Calculated properties

DFT-r2SCAN gives SnSi5C6 (space group P3m1) (-3.6% biaxial strain in the (10-10) plane) a theoretical VBM–CBM gap of 0.5 eV. HSE06@PBE predicts that ordered Zn₀.₅Cd₀.₅Se₀.₇₅Te₀.₂₅ (space group Pmm2) has a theoretical VBM–CBM gap of 1.1 eV.